Relaxed structures from a DFT study of Ni on Ga's site at the Ga core of the Frank partial of vacancy type in GaAs (F-43m)

They can include metastable forms and reference structures, such as a clean host or a free molecule. Learned potentials proposed many of the starting structures, and made any amorphous part.

The defect in the dipole's cell (As308Ga307Ni, charge -1), relaxed in r2SCAN:
616
Lattice="21.3215 -21.2769 -1.8854 20.0624 21.2769 1.9412 0 0 16.0337" pbc="T T T"
As 23.97 -11.871 0.05
Ga 26.29 -11.031 0.027
As 26.296 -8.576 0.029
Ga 28.542 -7.597 -0.001
Ga 7.865 -6.646 0.043
As 21.7 -5.311 0.049
As 28.541 -5.196 0.007
Ga 23.999 -4.54 0.031
As 7.915 -4.174 0.032
Ga 30.582 -3.832 0.004
Ga 10.278 -3.619 -0.031
Ga 3.355 -2.958 0.031
As 24.093 -2.108 0.029
Ga 26.364 -1.24 0.036
As 3.502 -0.472 0.043
As 37.718 -0.356 0.049
As 19.107 -18.345 0.091
Ga 21.491 -17.579 0.094
As 21.583 -15.116 0.073
Ga 23.94 -14.333 0.06
Ga 16.936 -14.112 0.078
As 16.995 -11.644 0.07
Ga 19.341 -10.952 0.065
Ga 12.427 -10.413 0.078
As 19.374 -8.502 0.062
As 12.444 -7.955 0.09
Ga 21.697 -7.755 0.051
Ga 14.811 -7.393 0.06
As 33.035 -7.387 0.073
Ga 35.263 -6.243 0.059
As 14.845 -4.959 0.062
Ga 17.191 -4.327 0.068
As 35.27 -3.725 0.065
Ga 37.632 -2.852 0.061
As 17.248 -1.907 0.093
Ga 29.526 -1.692 0.08
Ga 19.567 -1.174 0.075
Ga 12.703 -0.592 0.096
Ga 14.953 2.128 0.215
As 12.598 1.741 0.869
Ga 9.47 7.594 1.792
As 27.784 -1.974 1.946
As 7.361 6.196 1.941
As 14.09 7.671 1.928
As 9.529 10.056 1.886
Ga 11.67 11.39 1.932
Ga 27.46 -14.274 2.036
As 27.475 -11.77 2.042
Ga 29.681 -10.582 2.023
As 29.749 -8.112 2.041
Ga 25.148 -7.766 2.035
As 25.138 -5.323 2.026
Ga 27.388 -4.38 1.983
As 4.507 -3.838 2.033
Ga 6.895 -3.167 2.034
As 7.176 -0.652 2.023
As 34.077 -0.303 2.041
Ga 4.816 0.32 2.021
As 23.002 1.169 2.049
Ga 25.317 1.934 2.038
As 4.97 2.823 2.011
As 32.145 3.425 2.036
Ga 7.376 3.616 2.018
Ga 34.525 4.004 2.027
As 25.313 4.344 2.024
As 18.538 4.525 2.042
Ga 27.669 4.882 2.031
Ga 20.829 5.299 2.025
As 34.644 6.498 2.013
As 27.731 7.326 2.008
As 20.847 7.739 1.991
Ga 30.104 7.847 2.007
Ga 23.163 8.473 1.996
Ga 16.339 8.592 1.963
As 30.123 10.308 1.998
As 23.189 10.918 1.981
As 16.306 11.033 1.952
Ga 25.531 11.592 1.988
Ga 18.614 11.867 1.964
As 25.564 14.043 1.977
As 18.638 14.323 1.957
Ga 20.978 15.103 1.966
As 21.047 17.563 1.96
As 22.682 -18.405 2.103
Ga 17.934 -17.495 2.094
As 25.12 -15.14 2.067
As 18.06 -15.016 2.081
Ga 20.42 -14.279 2.078
As 20.476 -11.816 2.068
As 13.542 -11.35 2.071
Ga 22.812 -11.044 2.056
Ga 15.893 -10.724 2.074
As 22.838 -8.588 2.052
As 15.919 -8.271 2.075
As 8.958 -7.575 2.055
Ga 18.266 -7.624 2.068
Ga 11.307 -6.969 2.064
Ga 31.84 -6.662 2.08
As 18.294 -5.186 2.072
As 11.323 -4.483 2.07
Ga 20.61 -4.455 2.061
Ga 13.731 -4.114 2.067
As 31.793 -4.116 2.11
Ga 34.026 -2.905 2.055
As 20.703 -2.019 2.068
As 13.706 -1.717 2.076
Ga 23.021 -1.261 2.057
Ga 16.084 -1.071 2.082
Ga 38.955 0.451 2.052
Ga 31.831 0.921 2.109
As 16.255 1.322 2.091
Ga 18.526 2.094 2.063
Ga 13.993 5.277 2.128
As 11.568 4.76 2.539
As 12.743 1.505 3.385
As 10.848 6.901 3.664
Ga 12.893 8.304 3.907
As 12.885 10.739 3.929
As 15.144 14.261 3.947
As 19.975 20.876 3.949
Ga 26.281 -11.008 4.045
As 26.295 -8.543 4.047
As 12.445 -7.945 4.045
Ga 28.516 -7.476 4.029
As 33.055 -7.414 4.042
As 28.48 -5.052 4.037
Ga 24.026 -4.554 4.049
Ga 30.363 -3.405 4.042
Ga 3.355 -2.961 4.029
Ni 28.913 -1.478 4.033
Ga 26.445 -1.264 4.041
As 3.506 -0.475 4.001
Ga 1.166 0.397 3.996
Ga 35.366 0.505 4.037
Ga 21.87 2.01 4.05
Ga 15.041 2.119 4.027
As 8.554 2.619 4.046
As 35.62 3.037 4.033
Ga 3.749 3.658 3.996
As 28.761 3.98 4.024
As 21.918 4.446 4.035
Ga 31.125 4.452 4.036
Ga 24.228 5.179 4.038
Ga 17.433 5.35 4.045
As 31.203 6.914 4.017
Ga 33.567 7.462 4.019
As 24.275 7.611 3.999
As 17.44 7.783 3.987
Ga 26.62 8.254 3.985
Ga 19.738 8.585 3.997
As 26.645 10.692 3.985
As 19.75 11.033 3.975
Ga 29.017 11.239 3.999
Ga 15.131 11.786 3.954
Ga 22.078 11.793 3.982
As 22.122 14.251 3.973
Ga 24.476 14.963 3.983
Ga 17.464 15.132 3.957
As 17.503 17.6 3.951
Ga 19.871 18.399 3.959
As 19.109 -18.344 4.103
Ga 21.494 -17.581 4.107
As 21.583 -15.116 4.085
Ga 23.939 -14.331 4.075
Ga 16.936 -14.116 4.082
As 23.967 -11.864 4.063
As 16.997 -11.648 4.075
Ga 19.343 -10.952 4.072
Ga 12.432 -10.403 4.059
As 19.379 -8.501 4.07
Ga 21.703 -7.755 4.06
Ga 14.809 -7.374 4.084
Ga 7.859 -6.642 4.059
Ga 35.268 -6.238 4.058
As 21.717 -5.31 4.061
As 14.836 -4.935 4.094
Ga 17.187 -4.324 4.076
As 7.901 -4.167 4.063
As 35.268 -3.719 4.051
Ga 37.629 -2.852 4.064
As 24.164 -2.124 4.053
As 17.246 -1.904 4.066
Ga 19.563 -1.169 4.056
Ga 12.707 -0.782 4.134
As 37.719 -0.356 4.055
Ga 8.249 0.115 4.148
As 30.566 0.111 4.059
As 26.404 1.119 4.056
As 19.566 1.262 4.091
As 15.169 4.513 4.087
Ga 10.268 -3.643 4.176
Ga 11.027 3.101 4.25
As 10.352 -1.223 4.815
Ga 28.701 1.634 4.776
Ga 9.556 7.352 5.787
As 9.596 9.905 5.832
Ga 29.71 -10.626 5.95
As 7.349 6.159 5.901
As 13.991 7.541 5.938
Ga 11.676 11.359 5.925
Ga 27.494 -14.295 6.046
As 27.49 -11.786 6.034
As 29.763 -8.141 5.995
Ga 31.839 -6.662 5.998
As 31.794 -4.114 5.977
As 4.471 -3.853 6.041
Ga 22.996 -1.273 6.047
Ga 4.668 0.341 6.03
Ga 31.915 0.799 6.005
As 22.953 1.156 6.049
Ga 25.236 1.896 6.043
As 4.953 2.825 6
As 32.147 3.365 6.015
Ga 7.376 3.609 6.018
Ga 34.513 3.997 6.032
As 25.346 4.325 6.022
Ga 27.694 4.987 5.988
Ga 20.813 5.287 6.04
As 34.643 6.492 6.026
As 27.719 7.4 5.994
As 20.86 7.731 5.997
Ga 30.106 7.863 6.013
Ga 16.251 8.524 5.98
Ga 23.173 8.473 6
As 30.129 10.32 6.007
As 23.191 10.916 5.988
As 16.283 10.987 5.962
Ga 25.537 11.573 5.994
Ga 18.593 11.845 5.974
As 25.564 14.029 5.989
As 18.628 14.307 5.964
Ga 20.97 15.095 5.972
As 21.045 17.558 5.963
As 22.694 -18.404 6.115
Ga 17.932 -17.494 6.103
As 25.138 -15.141 6.075
As 18.058 -15.013 6.09
Ga 20.417 -14.277 6.086
As 20.474 -11.814 6.078
As 13.533 -11.326 6.077
Ga 22.809 -11.041 6.068
Ga 15.893 -10.735 6.079
As 22.836 -8.585 6.067
As 15.921 -8.288 6.076
Ga 25.145 -7.761 6.057
As 8.972 -7.582 6.06
Ga 18.265 -7.628 6.075
Ga 11.356 -7.097 6.076
As 25.139 -5.318 6.07
As 18.289 -5.192 6.076
As 11.409 -4.667 6.083
Ga 20.605 -4.461 6.064
Ga 27.387 -4.371 6.089
Ga 13.744 -4.011 6.1
Ga 6.837 -3.169 6.064
Ga 34.041 -2.925 6.05
As 20.674 -2.027 6.061
As 27.803 -1.968 6.133
As 13.855 -1.565 6.141
Ga 16.204 -1.03 6.086
As 6.926 -0.636 6.084
As 34.149 -0.335 6.057
Ga 38.964 0.451 6.06
As 16.056 1.374 6.133
Ga 18.392 2.109 6.078
As 18.509 4.536 6.069
Ga 13.896 5.091 6.072
As 12.108 3.444 6.383
As 10.383 -1.187 7.342
Ga 28.642 1.779 7.257
As 10.705 6.879 7.84
Ga 12.827 8.226 7.933
As 12.868 10.691 7.929
As 15.138 14.255 7.949
Ga 26.289 -11.032 8.047
Ga 28.542 -7.598 8.033
As 33.037 -7.388 8.009
As 7.915 -4.175 8.048
Ga 10.278 -3.619 7.985
Ga 3.355 -2.958 8.047
Ga 29.53 -1.703 8.021
Ga 26.36 -1.242 8.021
Ga 8.335 0.211 7.963
Ga 1.165 0.398 8.036
As 30.561 0.471 8.046
As 26.411 1.142 8.035
As 8.587 2.828 8.045
As 35.618 3.038 8.04
Ga 3.77 3.658 8.005
As 28.742 4.084 7.997
As 21.927 4.443 8.037
Ga 31.13 4.446 8.004
Ga 24.234 5.18 8.01
As 31.21 6.914 8.014
Ga 33.567 7.481 8.022
As 24.273 7.611 8.009
As 17.448 7.783 7.98
Ga 26.621 8.239 8.015
Ga 19.744 8.582 7.99
As 26.643 10.68 8.004
As 19.751 11.03 7.98
Ga 29.011 11.236 8.008
Ga 15.11 11.771 7.955
Ga 22.076 11.788 7.988
As 22.113 14.243 7.98
Ga 24.462 14.952 7.986
Ga 17.461 15.129 7.963
As 17.505 17.6 7.954
Ga 19.878 18.402 7.965
As 20 20.88 7.957
As 19.107 -18.344 8.108
Ga 21.492 -17.579 8.111
As 21.583 -15.116 8.089
Ga 23.94 -14.334 8.077
Ga 16.942 -14.106 8.094
As 23.97 -11.871 8.067
As 16.998 -11.64 8.087
Ga 19.343 -10.95 8.082
Ga 12.428 -10.411 8.093
As 26.295 -8.577 8.053
As 19.375 -8.5 8.08
As 12.444 -7.954 8.106
Ga 21.697 -7.754 8.071
Ga 14.811 -7.392 8.076
Ga 7.866 -6.647 8.06
Ga 35.263 -6.244 8.061
As 21.699 -5.311 8.074
As 28.541 -5.199 8.053
As 14.845 -4.958 8.078
Ga 23.998 -4.541 8.068
Ga 17.191 -4.326 8.083
Ga 30.585 -3.842 8.085
As 35.272 -3.725 8.055
Ga 37.634 -2.852 8.068
As 24.091 -2.11 8.066
As 17.247 -1.906 8.103
Ga 19.565 -1.175 8.078
Ga 12.703 -0.591 8.112
As 3.502 -0.472 8.059
As 37.721 -0.356 8.069
Ga 35.369 0.507 8.067
As 19.569 1.257 8.052
Ga 21.871 2.007 8.053
As 15.109 4.53 8.116
Ga 17.388 5.352 8.078
Ga 14.954 2.124 8.232
Ga 10.73 4.37 8.157
As 12.598 1.742 8.887
Ga 9.472 7.593 9.796
As 14.09 7.67 9.937
As 9.53 10.056 9.882
Ga 11.67 11.39 9.907
Ga 29.69 -10.613 10.031
Ga 27.418 -4.379 10.046
As 4.507 -3.841 10.049
As 7.176 -0.652 10.04
Ga 4.817 0.319 10.038
Ga 25.307 1.944 10.044
As 4.971 2.822 10.027
As 32.158 3.461 10.037
Ga 7.376 3.616 10.033
Ga 34.539 4.021 10.041
As 25.304 4.352 10.037
Ga 27.655 4.901 10.021
Ga 20.83 5.299 10.039
As 7.362 6.196 9.952
As 34.65 6.51 10.03
As 27.729 7.339 10.014
As 20.848 7.739 10.007
Ga 30.106 7.847 10.02
Ga 23.164 8.473 10.01
Ga 16.339 8.591 9.978
As 30.124 10.308 10.014
As 23.189 10.917 9.997
As 16.307 11.032 9.964
Ga 25.532 11.588 9.998
Ga 18.614 11.866 9.98
As 25.565 14.04 9.991
As 18.638 14.322 9.971
Ga 20.978 15.102 9.982
As 21.047 17.563 9.974
As 22.681 -18.407 10.12
Ga 17.936 -17.495 10.112
As 25.12 -15.145 10.084
As 18.062 -15.015 10.098
Ga 20.422 -14.278 10.095
Ga 27.461 -14.283 10.051
As 20.478 -11.814 10.085
As 27.477 -11.783 10.057
As 13.545 -11.343 10.088
Ga 22.814 -11.043 10.074
Ga 15.896 -10.72 10.091
As 22.841 -8.586 10.072
As 15.919 -8.269 10.091
As 29.769 -8.156 10.051
Ga 25.151 -7.761 10.058
As 8.959 -7.575 10.071
Ga 18.265 -7.623 10.085
Ga 11.308 -6.968 10.08
Ga 31.903 -6.772 10.061
As 25.155 -5.313 10.06
As 18.288 -5.186 10.09
As 11.323 -4.482 10.086
Ga 20.602 -4.454 10.08
As 31.912 -4.276 10.074
Ga 13.731 -4.113 10.083
Ga 6.895 -3.168 10.051
Ga 34.069 -2.936 10.068
As 20.677 -2.017 10.08
As 27.708 -1.949 10.058
As 13.706 -1.716 10.092
Ga 22.982 -1.251 10.067
Ga 16.083 -1.07 10.095
As 34.078 -0.312 10.063
Ga 38.958 0.452 10.07
Ga 31.876 0.975 10.053
As 22.992 1.177 10.061
As 16.254 1.323 10.109
Ga 18.524 2.094 10.077
As 18.538 4.525 10.059
Ga 13.992 5.276 10.141
As 11.567 4.761 10.551
As 12.743 1.506 11.404
As 10.846 6.902 11.675
Ga 12.89 8.308 11.912
As 12.878 10.744 11.923
Ga 28.519 -7.576 12.044
Ga 3.355 -2.963 12.045
Ga 29.509 -1.701 12.035
As 3.507 -0.477 12.017
Ga 1.168 0.395 12.014
Ga 15.04 2.123 12.046
Ga 3.749 3.654 12.013
As 31.21 6.925 12.034
Ga 33.573 7.472 12.037
As 24.274 7.617 12.016
As 17.438 7.784 12.004
Ga 26.617 8.261 11.997
Ga 19.738 8.584 12.014
As 26.645 10.698 12
As 19.749 11.033 11.992
Ga 29.019 11.239 12.016
Ga 15.127 11.783 11.965
Ga 22.077 11.792 11.999
As 22.12 14.25 11.989
As 15.143 14.258 11.953
Ga 24.476 14.96 11.998
Ga 17.463 15.131 11.97
As 17.504 17.599 11.962
Ga 19.872 18.398 11.973
As 19.976 20.875 11.967
As 19.108 -18.346 12.12
Ga 21.493 -17.584 12.124
As 21.581 -15.12 12.102
Ga 23.937 -14.339 12.092
Ga 16.941 -14.111 12.1
As 23.962 -11.875 12.08
As 16.998 -11.645 12.092
Ga 19.344 -10.951 12.09
Ga 26.277 -11.034 12.062
Ga 12.435 -10.399 12.077
As 26.285 -8.577 12.064
As 19.377 -8.501 12.087
As 12.445 -7.943 12.062
Ga 21.7 -7.755 12.077
As 33.083 -7.466 12.061
Ga 14.809 -7.373 12.102
Ga 7.859 -6.642 12.075
Ga 35.281 -6.259 12.075
As 21.71 -5.311 12.078
As 28.508 -5.183 12.054
As 14.833 -4.935 12.111
Ga 24.013 -4.544 12.066
Ga 17.182 -4.323 12.094
As 7.901 -4.167 12.08
Ga 30.558 -3.86 12.057
As 35.295 -3.735 12.068
Ga 37.646 -2.851 12.081
As 24.086 -2.111 12.07
As 17.238 -1.903 12.084
Ga 19.55 -1.165 12.073
Ga 26.355 -1.245 12.062
As 37.718 -0.355 12.073
As 30.54 0.483 12.063
Ga 35.363 0.508 12.058
As 26.396 1.139 12.062
As 19.561 1.266 12.108
Ga 21.864 2.016 12.065
As 8.555 2.618 12.062
As 35.619 3.041 12.05
As 28.738 4.099 12.053
As 15.166 4.518 12.105
As 21.916 4.451 12.052
Ga 31.126 4.463 12.054
Ga 24.226 5.186 12.056
Ga 17.433 5.35 12.062
Ga 10.269 -3.643 12.193
Ga 12.709 -0.781 12.152
Ga 8.25 0.114 12.165
Ga 11.027 3.105 12.267
As 10.354 -1.222 12.833
Ga 28.616 1.808 12.819
Ga 9.559 7.339 13.804
As 9.601 9.883 13.848
As 7.35 6.151 13.918
Ga 11.688 11.322 13.942
Ga 29.72 -10.657 13.974
As 29.781 -8.184 14.018
As 31.907 -4.267 14.048
As 27.728 -1.944 14.048
Ga 4.669 0.339 14.047
As 4.953 2.822 14.017
As 32.154 3.398 14.049
Ga 7.377 3.605 14.035
As 25.343 4.335 14.042
Ga 27.675 5.047 14.033
As 34.648 6.502 14.043
As 27.713 7.446 14.025
As 13.982 7.555 13.955
As 20.86 7.731 14.015
Ga 30.109 7.867 14.035
Ga 16.247 8.526 13.996
Ga 23.174 8.474 14.02
As 30.132 10.324 14.025
As 23.19 10.917 14.006
As 16.276 10.989 13.978
Ga 25.537 11.572 14.013
Ga 18.589 11.845 13.991
As 25.564 14.029 14.007
As 18.623 14.307 13.981
Ga 20.967 15.094 13.989
As 21.043 17.557 13.98
As 22.693 -18.406 14.132
Ga 17.931 -17.494 14.12
As 25.138 -15.146 14.093
As 18.058 -15.014 14.107
Ga 20.417 -14.278 14.104
Ga 27.495 -14.304 14.065
As 20.475 -11.814 14.095
As 27.492 -11.799 14.053
As 13.533 -11.325 14.095
Ga 22.81 -11.04 14.084
Ga 15.893 -10.735 14.096
As 22.839 -8.583 14.081
As 15.92 -8.289 14.094
Ga 25.149 -7.756 14.068
As 8.972 -7.581 14.078
Ga 18.263 -7.629 14.092
Ga 11.356 -7.096 14.094
Ga 31.899 -6.767 14.053
As 25.155 -5.309 14.069
As 18.284 -5.194 14.093
As 11.409 -4.666 14.101
Ga 20.597 -4.46 14.08
Ga 27.417 -4.37 14.059
Ga 13.743 -4.01 14.119
As 4.471 -3.854 14.058
Ga 6.837 -3.169 14.081
Ga 34.082 -2.95 14.071
As 20.65 -2.026 14.084
Ga 22.96 -1.262 14.07
Ga 16.205 -1.028 14.108
As 6.927 -0.636 14.101
As 34.132 -0.341 14.069
Ga 38.965 0.449 14.078
Ga 31.928 0.855 14.072
As 22.944 1.166 14.067
Ga 25.228 1.905 14.055
Ga 18.392 2.11 14.098
Ga 34.524 4.011 14.053
As 18.509 4.537 14.088
Ga 13.892 5.102 14.089
Ga 20.814 5.288 14.06
As 13.855 -1.565 14.161
As 16.056 1.376 14.152
As 12.107 3.452 14.401
Ga 28.623 1.807 15.294
As 10.383 -1.187 15.36
As 10.702 6.882 15.865
Ga 8.335 0.211 15.981
As 26.4 1.144 16.046
Ga 3.769 3.655 16.022
As 28.737 4.109 16.019
Ga 31.128 4.449 16.048
Ga 24.236 5.179 16.036
As 31.21 6.916 16.038
Ga 33.567 7.482 16.043
As 24.273 7.611 16.03
As 17.445 7.785 15.997
Ga 12.824 8.23 15.962
Ga 19.742 8.582 16.008
As 12.861 10.695 15.97
As 26.642 10.688 16.03
As 19.748 11.031 15.996
Ga 29.011 11.238 16.027
Ga 15.107 11.768 15.978
Ga 22.075 11.788 16.006
As 22.111 14.244 15.997
As 15.136 14.252 15.978
Ga 24.461 14.952 16.004
Ga 17.46 15.129 15.984
As 17.506 17.6 15.978
Ga 19.878 18.4 15.984
As 20.001 20.879 15.974
Ga 1.165 0.397 16.053
As 30.542 0.491 16.073
Ga 35.364 0.506 16.082
As 19.572 1.258 16.073
Ga 21.874 2.008 16.078
As 8.587 2.828 16.063
As 35.616 3.037 16.057
As 21.928 4.444 16.059
As 15.106 4.534 16.132
Ga 17.387 5.354 16.096
Ga 26.617 8.25 16.053
Ga 10.729 4.374 16.18
